Calculated properties

Calculations on V_N near the SiO2/GaN interface on the polar faces of GaN (1.3 Å into the GaN from interface 1, the Ga face, (0001), of GaN against SiO2, at a site bonded to 4 Ga) with DFT (r2SCAN) (remark: one site in one model; one charge is only metastable; the defect moves or rebonds away from this site; includes a wider rearrangement of the stack; the same calculation in HSE06 missed its lab check) yield an E(0/-1) − EV, with EV of GaN of 2.47 eV, an E(-1/-2) − EV, with EV of GaN of 3.70 eV and an E(-1/-3) − EV, with EV of GaN of 3.63 eV.
Calculations on a Ga vacancy near the interface of Al2O3 on GaN(0001) (0.8 Å into the GaN from interface 1, the Ga face, (0001), of GaN against Al2O3, at a site bonded to 3 N + 1 O) with HISS (remark: one site in one model; includes a wider rearrangement of the stack; not converged with the cell's size; the same calculation in HSE06 missed its lab check) yield an E(-2/-3) − EV, with EV of GaN of 2.72 eV.